Relaxed structures from a DFT study of interstitial Zn at the Ga core of the Lomer edge dislocation in GaP (F-43m)

They can include metastable forms and reference structures, such as a clean host or a free molecule. Learned potentials proposed many of the starting structures, and made any amorphous part.

The defect in the dipole's cell (Ga280P280Zn, charge -2), relaxed in r2SCAN:
561
Lattice="19.1433 -19.3605 -1.9294 19.1434 19.3605 1.9258 0 0 15.4207" pbc="T T T"
Ga 5.143 -0.902 -0.063
Ga 19.09 -17.301 -0.003
P 21.081 -15.913 -0.003
P 17.331 -15.83 -0.001
Ga 23.496 -11.812 -0.003
Ga 15.909 -11.653 -0.002
Ga 19.662 -11.748 -0.002
Ga 12.148 -11.497 -0.001
P 25.504 -10.485 -0.003
P 21.605 -10.377 -0.002
P 17.821 -10.315 -0.002
P 10.213 -10.238 -0.001
P 14.077 -10.243 -0.001
Ga 8.291 -6.397 0
Ga 12.12 -6.392 0
Ga 15.87 -6.28 0.001
Ga 19.608 -6.208 -0.002
Ga 23.474 -6.207 -0.003
Ga 27.393 -6.153 -0.003
Ga 31.306 -6.149 -0.004
P 10.204 -5.141 0.001
P 6.447 -5.014 -0.002
P 13.948 -4.989 0.004
P 17.669 -4.827 -0.002
P 21.49 -4.824 -0.003
P 25.377 -4.777 -0.002
P 33.319 -4.774 -0.005
P 29.348 -4.7 -0.003
Ga 8.922 -1.151 0.013
Ga 11.384 -1.103 0.027
Ga 15.137 -0.779 -0.008
Ga 1.388 -0.724 -0.003
Ga 18.991 -0.708 -0.006
Ga 22.871 -0.664 -0.003
Ga 35.813 -0.667 -0.006
Ga 26.79 -0.583 -0.004
Ga 31.903 -0.584 -0.003
P 18.723 -18.646 1.928
Ga 21.376 -14.551 1.922
Ga 17.586 -14.482 1.926
P 23.404 -13.211 1.922
P 19.544 -13.11 1.927
P 15.833 -12.975 1.927
Ga 17.825 -8.974 1.926
Ga 21.612 -8.987 1.925
Ga 25.495 -9.047 1.922
Ga 10.21 -8.948 1.927
Ga 14.07 -8.95 1.926
P 8.275 -7.686 1.927
P 12.143 -7.684 1.927
P 15.946 -7.6 1.926
P 19.7 -7.579 1.926
P 23.549 -7.616 1.924
P 27.418 -7.591 1.924
Ga 10.194 -3.86 1.927
Ga 6.541 -3.705 1.927
Ga 13.824 -3.668 1.926
Ga 17.485 -3.468 1.926
Ga 21.316 -3.445 1.925
Ga 25.256 -3.372 1.926
Ga 33.433 -3.371 1.924
Ga 29.345 -3.257 1.926
P 8.425 -2.425 1.926
P 11.933 -2.383 1.927
P 4.832 -2.173 1.927
P 15.514 -2.115 1.926
P 19.312 -2.059 1.925
P 23.175 -2.031 1.926
P 35.509 -2.034 1.923
P 27.175 -1.926 1.925
P 31.514 -1.926 1.925
Ga 7.292 1.525 1.927
Ga 12.956 1.886 1.927
Ga 3.735 1.995 1.927
Zn 9.532 1.993 1.928
Ga 16.704 2.028 1.926
Ga 20.474 2.067 1.926
Ga 24.193 2.132 1.925
Ga 34.513 2.131 1.924
Ga 27.709 2.566 1.926
Ga 30.998 2.565 1.923
P 5.781 3.3 1.927
P 14.713 3.394 1.926
P 11.145 3.489 1.927
P 18.503 3.468 1.927
P 22.238 3.531 1.926
P 25.777 3.783 1.925
P 32.93 3.784 1.924
P 29.354 4.122 1.925
Ga 8.293 7.392 1.927
Ga 12.193 7.451 1.926
Ga 16.095 7.568 1.927
Ga 19.912 7.614 1.925
Ga 23.661 7.705 1.925
Ga 27.421 7.862 1.925
P 10.223 8.869 1.927
P 14.103 8.921 1.927
P 17.977 8.995 1.925
P 21.75 9.044 1.925
P 25.492 9.116 1.925
Ga 19.934 13.136 1.924
Ga 23.672 13.061 1.924
Ga 16.084 13.164 1.925
P 18.063 14.537 1.924
P 21.864 14.505 1.919
Ga 23.494 -11.812 3.848
P 25.502 -10.484 3.847
P 13.948 -4.989 3.849
Ga 8.922 -1.151 3.84
Ga 11.384 -1.102 3.826
Ga 6.138 4.679 3.839
P 8.285 5.921 3.837
Ga 19.133 -17.296 3.851
P 21.152 -15.914 3.852
P 17.36 -15.831 3.854
Ga 15.909 -11.653 3.854
Ga 19.661 -11.747 3.854
Ga 12.148 -11.497 3.855
P 21.604 -10.377 3.853
P 17.82 -10.314 3.854
P 10.212 -10.238 3.855
P 14.077 -10.242 3.855
Ga 8.291 -6.396 3.854
Ga 12.12 -6.392 3.853
Ga 15.87 -6.279 3.852
Ga 19.608 -6.208 3.853
Ga 23.474 -6.208 3.852
Ga 27.392 -6.154 3.853
Ga 31.305 -6.15 3.855
P 10.204 -5.141 3.852
P 6.447 -5.014 3.855
P 17.67 -4.827 3.854
P 21.49 -4.824 3.853
P 25.376 -4.777 3.854
P 33.318 -4.774 3.853
P 29.347 -4.702 3.853
Ga 5.143 -0.902 3.917
Ga 15.137 -0.779 3.861
Ga 1.389 -0.722 3.857
Ga 18.991 -0.708 3.857
Ga 22.871 -0.664 3.855
Ga 35.813 -0.666 3.852
Ga 26.791 -0.582 3.853
Ga 31.902 -0.583 3.853
P 7.154 0.355 3.93
P 13.057 0.526 3.854
P 3.419 0.642 3.861
P 16.951 0.67 3.857
P 20.814 0.718 3.857
P 24.673 0.811 3.855
P 34.019 0.813 3.854
P 28.234 1.294 3.854
P 30.466 1.294 3.851
Ga 10.391 4.568 3.939
Ga 14.35 4.743 3.868
Ga 18.214 4.822 3.857
Ga 21.989 4.879 3.853
Ga 25.672 5.099 3.854
Ga 33.042 5.1 3.853
Ga 29.357 5.363 3.853
P 12.287 6.075 3.908
P 16.215 6.189 3.864
P 20.041 6.259 3.856
P 23.74 6.386 3.854
P 27.43 6.583 3.853
P 31.284 6.583 3.853
Ga 10.215 10.315 3.856
Ga 14.086 10.344 3.859
Ga 17.952 10.377 3.855
Ga 21.733 10.379 3.854
Ga 25.493 10.407 3.853
P 23.611 11.749 3.853
P 12.147 11.777 3.855
P 16.024 11.763 3.855
P 19.858 11.775 3.854
Ga 18.223 15.911 3.854
Ga 22.027 15.85 3.853
P 20.219 17.285 3.853
P 10.232 2.97 5.747
P 18.759 -18.641 5.781
Ga 17.591 -14.481 5.781
Ga 21.383 -14.546 5.779
P 23.399 -13.205 5.779
P 19.547 -13.111 5.782
P 15.835 -12.976 5.782
Ga 17.824 -8.973 5.781
Ga 21.611 -8.987 5.78
Ga 25.494 -9.049 5.777
Ga 10.211 -8.947 5.782
Ga 14.069 -8.948 5.781
P 8.277 -7.686 5.782
P 12.143 -7.681 5.781
P 15.945 -7.599 5.779
P 19.699 -7.579 5.781
P 23.548 -7.617 5.779
P 27.414 -7.589 5.781
Ga 10.205 -3.854 5.774
Ga 6.559 -3.708 5.783
Ga 13.824 -3.669 5.769
Ga 17.486 -3.47 5.784
Ga 21.316 -3.447 5.782
Ga 25.255 -3.372 5.782
Ga 33.434 -3.369 5.78
Ga 29.345 -3.255 5.779
P 8.437 -2.417 5.777
P 11.942 -2.372 5.754
P 4.831 -2.198 5.837
P 15.516 -2.116 5.786
P 19.312 -2.059 5.784
P 23.174 -2.031 5.783
P 35.514 -2.031 5.781
P 27.174 -1.926 5.781
P 31.515 -1.925 5.781
Ga 7.729 1.776 5.757
Ga 12.59 1.855 5.774
Ga 3.83 1.999 5.776
Ga 16.567 2.022 5.78
Ga 20.42 2.069 5.782
Ga 24.168 2.134 5.781
Ga 34.532 2.134 5.78
Ga 27.702 2.565 5.783
Ga 31.002 2.565 5.779
P 5.938 3.329 5.781
P 14.464 3.342 5.782
P 18.405 3.452 5.783
P 22.199 3.528 5.781
P 25.764 3.78 5.781
P 32.939 3.782 5.78
P 29.352 4.118 5.78
Ga 8.283 7.386 5.768
Ga 12.206 7.479 5.819
Ga 16.094 7.574 5.793
Ga 19.911 7.616 5.784
Ga 23.66 7.706 5.782
Ga 27.42 7.863 5.781
P 10.218 8.869 5.785
P 14.112 8.939 5.804
P 17.977 8.998 5.787
P 21.749 9.044 5.783
P 25.491 9.116 5.782
Ga 19.934 13.137 5.784
Ga 23.672 13.061 5.783
Ga 16.083 13.164 5.785
P 18.062 14.537 5.784
P 21.864 14.505 5.787
Ga 19.147 -17.292 7.708
P 21.169 -15.913 7.708
P 17.369 -15.832 7.709
Ga 23.49 -11.81 7.708
Ga 15.908 -11.652 7.709
Ga 19.66 -11.746 7.709
Ga 12.148 -11.497 7.709
P 25.495 -10.481 7.707
P 21.601 -10.375 7.708
P 17.818 -10.313 7.709
P 10.212 -10.238 7.709
P 14.076 -10.242 7.709
Ga 8.301 -6.395 7.709
Ga 12.123 -6.389 7.707
Ga 15.868 -6.278 7.705
Ga 19.608 -6.209 7.709
Ga 23.474 -6.21 7.708
Ga 27.39 -6.151 7.708
Ga 31.303 -6.145 7.707
P 10.211 -5.133 7.705
P 6.457 -5.016 7.711
P 13.949 -4.985 7.7
P 17.67 -4.827 7.71
P 21.49 -4.825 7.709
P 25.374 -4.776 7.709
P 33.32 -4.771 7.708
P 29.345 -4.698 7.707
Ga 8.986 -1.181 7.706
Ga 11.411 -1.158 7.705
Ga 5.281 -0.804 7.716
Ga 15.106 -0.772 7.709
Ga 1.432 -0.713 7.71
Ga 18.972 -0.703 7.709
Ga 22.861 -0.661 7.709
Ga 35.834 -0.661 7.707
Ga 26.785 -0.582 7.708
Ga 31.911 -0.582 7.709
P 7.393 0.501 7.719
P 13.001 0.531 7.704
P 3.489 0.664 7.713
P 16.916 0.678 7.709
P 20.795 0.723 7.71
P 24.662 0.815 7.708
P 34.037 0.816 7.708
P 28.234 1.292 7.71
P 30.467 1.293 7.706
Ga 10.218 4.434 7.694
Ga 6.143 4.712 7.71
Ga 14.279 4.726 7.709
Ga 18.179 4.819 7.71
Ga 21.972 4.879 7.708
Ga 25.665 5.099 7.708
Ga 33.043 5.1 7.707
Ga 29.355 5.362 7.707
P 8.252 5.947 7.703
P 12.18 5.971 7.705
P 16.168 6.165 7.71
P 20.017 6.25 7.709
P 23.73 6.382 7.709
P 27.426 6.58 7.708
P 31.283 6.582 7.708
Ga 10.206 10.314 7.712
Ga 14.087 10.351 7.726
Ga 17.951 10.379 7.715
Ga 21.733 10.379 7.711
Ga 25.495 10.407 7.709
P 23.612 11.747 7.71
P 12.143 11.776 7.713
P 16.025 11.768 7.718
P 19.859 11.775 7.714
Ga 22.02 15.837 7.733
Ga 18.228 15.915 7.711
P 20.227 17.289 7.714
P 18.759 -18.641 9.635
Ga 17.591 -14.481 9.637
Ga 21.383 -14.546 9.636
P 23.399 -13.205 9.636
P 19.547 -13.11 9.636
P 15.835 -12.975 9.636
Ga 17.822 -8.971 9.636
Ga 21.611 -8.988 9.637
Ga 25.494 -9.049 9.637
Ga 10.214 -8.948 9.636
Ga 14.069 -8.947 9.636
P 8.282 -7.685 9.636
P 12.144 -7.678 9.636
P 15.942 -7.594 9.636
P 19.699 -7.58 9.636
P 23.548 -7.617 9.637
P 27.414 -7.589 9.634
Ga 10.209 -3.859 9.637
Ga 6.57 -3.708 9.637
Ga 13.837 -3.686 9.637
Ga 17.481 -3.466 9.636
Ga 21.312 -3.445 9.636
Ga 25.254 -3.37 9.637
Ga 33.44 -3.366 9.634
Ga 29.346 -3.255 9.637
P 8.444 -2.417 9.637
P 11.96 -2.398 9.637
P 4.892 -2.141 9.638
P 15.507 -2.111 9.636
P 19.305 -2.055 9.636
P 23.169 -2.029 9.637
P 35.526 -2.029 9.634
P 27.172 -1.924 9.636
P 31.52 -1.924 9.636
Ga 7.843 1.833 9.637
Ga 12.571 1.842 9.637
Ga 3.864 2.015 9.638
Ga 16.547 2.026 9.636
Ga 20.41 2.071 9.636
Ga 24.164 2.136 9.635
Ga 34.538 2.136 9.635
Ga 27.701 2.566 9.637
Ga 31.002 2.566 9.633
P 10.214 2.977 9.637
P 5.976 3.328 9.638
P 14.44 3.34 9.636
P 18.391 3.452 9.637
P 22.192 3.528 9.636
P 25.762 3.779 9.636
P 32.942 3.781 9.635
P 29.352 4.118 9.635
Ga 8.274 7.395 9.637
Ga 12.153 7.407 9.637
Ga 16.07 7.559 9.636
Ga 19.899 7.611 9.636
Ga 23.656 7.704 9.636
Ga 27.42 7.861 9.635
P 10.209 8.862 9.637
P 14.073 8.899 9.637
P 17.959 8.985 9.635
P 21.742 9.038 9.636
P 25.489 9.113 9.636
Ga 19.934 13.135 9.645
Ga 23.681 13.06 9.637
Ga 16.091 13.175 9.638
P 18.07 14.543 9.639
P 21.868 14.497 9.655
Ga 14.086 10.35 11.549
Ga 19.133 -17.296 11.564
P 21.152 -15.914 11.563
P 17.36 -15.831 11.563
Ga 23.494 -11.812 11.567
Ga 15.908 -11.652 11.563
Ga 19.66 -11.745 11.564
Ga 12.149 -11.496 11.564
P 25.502 -10.484 11.568
P 21.604 -10.377 11.565
P 17.819 -10.312 11.563
P 10.213 -10.237 11.564
P 14.077 -10.241 11.563
Ga 8.3 -6.396 11.565
Ga 12.122 -6.39 11.566
Ga 15.868 -6.279 11.568
Ga 19.608 -6.209 11.563
Ga 23.474 -6.208 11.563
Ga 27.392 -6.154 11.564
Ga 31.306 -6.15 11.561
P 10.21 -5.133 11.569
P 6.456 -5.017 11.563
P 13.949 -4.986 11.573
P 17.669 -4.828 11.562
P 21.489 -4.825 11.562
P 25.376 -4.778 11.563
P 33.32 -4.774 11.559
P 29.348 -4.703 11.563
Ga 8.986 -1.181 11.568
Ga 11.411 -1.159 11.569
Ga 5.281 -0.804 11.559
Ga 15.106 -0.772 11.564
Ga 1.432 -0.713 11.567
Ga 18.972 -0.703 11.563
Ga 22.861 -0.661 11.564
Ga 35.834 -0.662 11.561
Ga 26.786 -0.581 11.562
Ga 31.91 -0.581 11.562
P 7.393 0.501 11.556
P 13 0.531 11.57
P 3.489 0.664 11.564
P 16.916 0.678 11.562
P 20.794 0.723 11.563
P 24.662 0.814 11.562
P 34.036 0.816 11.562
P 28.234 1.293 11.564
P 30.467 1.294 11.561
Ga 10.218 4.433 11.58
Ga 6.143 4.712 11.566
Ga 14.279 4.726 11.563
Ga 18.179 4.819 11.564
Ga 21.972 4.879 11.563
Ga 25.665 5.099 11.563
Ga 33.043 5.1 11.562
Ga 29.355 5.362 11.563
P 8.252 5.947 11.571
P 12.18 5.971 11.568
P 16.168 6.165 11.563
P 20.017 6.25 11.562
P 23.729 6.382 11.563
P 27.426 6.58 11.563
P 31.283 6.582 11.562
Ga 10.206 10.313 11.563
Ga 17.946 10.372 11.558
Ga 21.735 10.377 11.561
Ga 25.499 10.407 11.562
P 23.615 11.744 11.562
P 12.142 11.776 11.561
P 16.025 11.766 11.556
P 19.854 11.763 11.561
Ga 18.241 15.918 11.565
Ga 22.06 15.874 11.564
P 20.247 17.299 11.564
P 4.83 -2.199 13.438
P 18.723 -18.647 13.487
Ga 21.376 -14.55 13.493
Ga 17.586 -14.482 13.492
P 23.404 -13.211 13.493
P 19.543 -13.109 13.49
P 15.833 -12.974 13.49
Ga 17.825 -8.974 13.492
Ga 21.612 -8.987 13.492
Ga 25.495 -9.047 13.493
Ga 10.212 -8.948 13.493
Ga 14.069 -8.949 13.492
P 8.277 -7.686 13.492
P 12.144 -7.682 13.493
P 15.945 -7.599 13.494
P 19.7 -7.579 13.491
P 23.549 -7.616 13.491
P 27.417 -7.591 13.491
Ga 10.204 -3.854 13.5
Ga 6.558 -3.709 13.491
Ga 13.824 -3.669 13.504
Ga 17.486 -3.47 13.489
Ga 21.316 -3.446 13.489
Ga 25.256 -3.372 13.49
Ga 33.435 -3.371 13.487
Ga 29.346 -3.256 13.489
P 8.437 -2.418 13.497
P 11.942 -2.373 13.52
P 15.516 -2.116 13.487
P 19.311 -2.059 13.488
P 23.174 -2.031 13.49
P 35.514 -2.032 13.486
P 27.175 -1.926 13.489
P 31.516 -1.926 13.489
Ga 7.73 1.776 13.517
Ga 12.59 1.855 13.5
Ga 3.83 1.999 13.5
Ga 16.567 2.022 13.492
Ga 20.42 2.069 13.492
Ga 24.169 2.134 13.49
Ga 34.532 2.134 13.49
Ga 27.702 2.566 13.492
Ga 31.002 2.565 13.489
P 10.232 2.969 13.528
P 5.938 3.329 13.494
P 14.464 3.342 13.491
P 18.405 3.452 13.491
P 22.199 3.528 13.49
P 25.764 3.78 13.49
P 32.939 3.782 13.489
P 29.352 4.118 13.49
Ga 8.283 7.386 13.506
Ga 12.205 7.478 13.454
Ga 16.092 7.571 13.481
Ga 19.911 7.615 13.487
Ga 23.661 7.705 13.489
Ga 27.422 7.862 13.489
P 10.217 8.869 13.489
P 14.111 8.938 13.471
P 17.975 8.994 13.486
P 21.75 9.042 13.489
P 25.493 9.115 13.489
Ga 19.932 13.131 13.482
Ga 23.679 13.058 13.489
Ga 16.084 13.164 13.488
P 18.066 14.537 13.488
P 21.865 14.495 13.472
P 7.154 0.355 15.344
Ga 10.391 4.567 15.336
P 13.057 0.526 15.419
P 3.419 0.641 15.415
P 16.951 0.67 15.415
P 20.814 0.718 15.417
P 24.673 0.811 15.415
P 34.019 0.813 15.416
P 28.234 1.293 15.419
P 30.465 1.293 15.416
Ga 6.138 4.679 15.437
Ga 14.349 4.742 15.405
Ga 18.214 4.822 15.417
Ga 21.99 4.878 15.418
Ga 25.673 5.099 15.418
Ga 33.042 5.1 15.417
Ga 29.357 5.364 15.417
P 8.284 5.92 15.438
P 12.287 6.075 15.366
P 16.215 6.188 15.411
P 20.041 6.257 15.415
P 23.741 6.386 15.418
P 27.43 6.583 15.417
P 31.285 6.584 15.417
Ga 10.215 10.314 15.418
Ga 14.086 10.343 15.415
Ga 17.952 10.377 15.416
Ga 21.734 10.378 15.417
Ga 25.495 10.407 15.417
P 23.612 11.746 15.417
P 12.147 11.776 15.419
P 16.024 11.763 15.417
P 19.859 11.774 15.415
Ga 22.019 15.835 15.394
Ga 18.227 15.912 15.416
P 20.226 17.287 15.413
